Simulation summary

PbSn3ZnNi2 (Cm, no. 8) was studied in r2SCAN+rVV10, where its formation energy equals -0.09 eV per atom.
CaTi2WO8 (C2/m) was studied in HISS, where its calculated smallest direct gap equals 4.430 eV and its hole mass (harmonic mean over directions) equals 1.906 m_e.
Within mBEEF, Lu substituting for La (6-fold site) in La3AgO6 (P2/m) (1 in 12) (remark: doubtful: it includes the strain energy of another functional's geometry) is found to have a substitution energy of 0.41 eV.
Within rMS-RPBEl, Ti2ScCa3O9 (P-3m1, no. 164) is found to have a volume of 12.6 Å³ per atom.